compound & case & method & remark & vacuum level offset ΔE$_{vac}$ (positive polar face minus negative polar face) [eV] \\
\hline
Pca2_1 Hf$_{0.5}$Zr$_{0.5}$O$_{2}$ (101) slab in vacuum (8 cation layers) & polar axis c, Hf and Zr in alternate planes, with 3 NH3 taken up on each face per 37 Å² cell & r2SCAN on r2SCAN+rVV10 geometries & not checked against measurements; it may have no barrier to the lower form; some molecules are loosely bound and turn easily; sensitive to the arrangement of H; only metastable & -1.09 \\